First-principles data

crystal  symmetry  functional  result  observed
Ta5W  C2/m  DFT-r2SCAN  density 17.07 g/cm3; signed distance to the hull of all other phases (positive above) 11 meV atom⁻¹; cohesive energy 7.99 eV/atom; total density of states (TDOS) at EF 1.03 per eV per atom  -
NiIrB  Fdd2  DFT-r2SCAN  density 13.02 g/cm3; signed distance to the hull of all other phases (positive above) 24 meV atom⁻¹; cohesive energy 6.21 eV/atom; total density of states (TDOS) at EF 0.57 per eV per atom  -
titanium diarsenide  Pnnm  DFT-r2SCAN  density 6.36 g/cm3; signed distance to the hull of all other phases (positive above) 11 meV atom⁻¹; cohesive energy 4.17 eV/atom; total density of states (TDOS) at EF 0.18 per eV per atom  -
HfZn  Pm-3m  r²SCAN+rVV10  density 11.62 g/cm3; signed distance to the hull of all other phases (positive above) 10 meV atom⁻¹; cohesive energy 4.43 eV/atom; total density of states (TDOS) at EF 0.22 per eV per atom  -
S2Sc3Se  Immm  DFT-r2SCAN  density 4.14 g/cm3; signed distance to the hull of all other phases (positive above) 53 meV atom⁻¹; cohesive energy 5.42 eV/atom; total density of states (TDOS) at EF 0.53 per eV per atom  -
β-zinc pyrovanadate  C2/m  DFT-r2SCAN  density 4.30 g/cm3; signed distance to the hull of all other phases (positive above) 23 meV atom⁻¹; cohesive energy 5.15 eV/atom  -
Ge5SeY8  I-4  DFT-r2SCAN  density 5.58 g/cm3; signed distance to the hull of all other phases (positive above) 59 meV atom⁻¹; cohesive energy 5.03 eV/atom; total density of states (TDOS) at EF 0.58 per eV per atom  -
HfOSc3  P4/mmm  r²SCAN+rVV10  density 5.92 g/cm3; signed distance to the hull of all other phases (positive above) 133 meV atom⁻¹; cohesive energy 5.62 eV/atom; total density of states (TDOS) at EF 0.84 per eV per atom  -
strontium hexagallate  P63mc  DFT-r2SCAN  density 6.14 g/cm3; signed distance to the hull of all other phases (positive above) -3 meV atom⁻¹; cohesive energy 4.98 eV/atom  -
InSiSe3  R-3  r²SCAN+rVV10  density 5.05 g/cm3; signed distance to the hull of all other phases (positive above) -52 meV atom⁻¹; cohesive energy 3.72 eV/atom  -
Ba3BiSn4  Cmc21  r²SCAN+rVV10  density 6.47 g/cm3; signed distance to the hull of all other phases (positive above) 66 meV atom⁻¹; cohesive energy 3.64 eV/atom; total density of states (TDOS) at EF 0.28 per eV per atom  -
Ir2MgSc3  P-3m1  DFT-r2SCAN  density 8.47 g/cm3; signed distance to the hull of all other phases (positive above) -4 meV atom⁻¹; cohesive energy 5.50 eV/atom; total density of states (TDOS) at EF 0.38 per eV per atom  -
Ge2SeTe  R-3m  DFT-r2SCAN  density 5.99 g/cm3; signed distance to the hull of all other phases (positive above) 97 meV atom⁻¹; cohesive energy 3.19 eV/atom  -
Al4CaSr  F-43m  DFT-r2SCAN  density 2.93 g/cm3; signed distance to the hull of all other phases (positive above) 18 meV atom⁻¹; cohesive energy 3.36 eV/atom; total density of states (TDOS) at EF 0.44 per eV per atom  -
Hf2O7Sr3  Cmc21  DFT-r2SCAN  density 6.95 g/cm3; signed distance to the hull of all other phases (positive above) 6 meV atom⁻¹; cohesive energy 6.71 eV/atom  -
Nb5Te4  I4/m  DFT-r2SCAN  density 7.52 g/cm3; signed distance to the hull of all other phases (positive above) -2 meV atom⁻¹; cohesive energy 5.04 eV/atom; total density of states (TDOS) at EF 0.26 per eV per atom  -
C3Sc4  I-43d  DFT-r2SCAN  density 3.84 g/cm3; signed distance to the hull of all other phases (positive above) -47 meV atom⁻¹; cohesive energy 6.20 eV/atom  -
chiolite-type Cr3F14Na5  -  r²SCAN+U  density 3.30 g/cm3; signed distance to the hull of all other phases (positive above) 6 meV atom⁻¹  -
Cd2OTe  I-42d  DFT-r2SCAN  density 6.43 g/cm3; signed distance to the hull of all other phases (positive above) 125 meV atom⁻¹; cohesive energy 2.60 eV/atom  -
Sc3Co3Al  Cmcm  DFT-r2SCAN  density 4.97 g/cm3; signed distance to the hull of all other phases (positive above) 72 meV atom⁻¹; cohesive energy 4.57 eV/atom; total density of states (TDOS) at EF 0.58 per eV per atom  -
HSbSr2  P4/nmm  r²SCAN+rVV10  density 4.61 g/cm3; signed distance to the hull of all other phases (positive above) -23 meV atom⁻¹; cohesive energy 3.35 eV/atom  -
CuLi3Nb4O12  P1  DFT-r2SCAN  density 5.01 g/cm3; signed distance to the hull of all other phases (positive above) 26 meV atom⁻¹; cohesive energy 6.04 eV/atom  -
KAg3Cd2  Cmcm  DFT-r2SCAN  density 6.45 g/cm3; signed distance to the hull of all other phases (positive above) 16 meV atom⁻¹; cohesive energy 1.98 eV/atom; total density of states (TDOS) at EF 0.19 per eV per atom  -
TlVS2  Amm2  DFT-r2SCAN  density 6.69 g/cm3; signed distance to the hull of all other phases (positive above) 88 meV atom⁻¹; cohesive energy 4.03 eV/atom; total density of states (TDOS) at EF 0.43 per eV per atom  -
La3SbSe2  Immm  DFT-r2SCAN  density 6.27 g/cm3; signed distance to the hull of all other phases (positive above) 8 meV atom⁻¹; cohesive energy 5.25 eV/atom; total density of states (TDOS) at EF 0.50 per eV per atom  -
RbOs2O6  Fd-3m  DFT-PBEsol  density 7.23 g/cm3; signed distance to the hull of all other phases (positive above) -17 meV atom⁻¹; total density of states (TDOS) at EF 0.29 per eV per atom  -
PbPr3Te2  Immm  r²SCAN+rVV10  density 7.35 g/cm3; signed distance to the hull of all other phases (positive above) -7 meV atom⁻¹; total density of states (TDOS) at EF 0.32 per eV per atom  -
ScNi2Ge  Pnma  DFT-r2SCAN  density 6.86 g/cm3; signed distance to the hull of all other phases (positive above) 41 meV atom⁻¹; cohesive energy 4.91 eV/atom; total density of states (TDOS) at EF 0.39 per eV per atom  -
tricobalt tetrasulfide  Fd-3m  r²SCAN+rVV10  density 4.86 g/cm3; signed distance to the hull of all other phases (positive above) -41 meV atom⁻¹; cohesive energy 4.43 eV/atom  density 4.869 g/cm³ (spinel, from unit cell)
Hf2ZrN2  R-3m  DFT-r2SCAN  density 11.26 g/cm3; signed distance to the hull of all other phases (positive above) 2 meV atom⁻¹; cohesive energy 7.25 eV/atom; total density of states (TDOS) at EF 0.27 per eV per atom  -
CuGa4Zn  P4/mmm  DFT-r2SCAN  density 6.95 g/cm3; signed distance to the hull of all other phases (positive above) 50 meV atom⁻¹; cohesive energy 2.79 eV/atom; total density of states (TDOS) at EF 0.28 per eV per atom  -
manganese distannide  I4/mcm  DFT-r2SCAN  density 7.68 g/cm3; cohesive energy 3.23 eV/atom; total density of states (TDOS) at EF 0.36 per eV per atom  -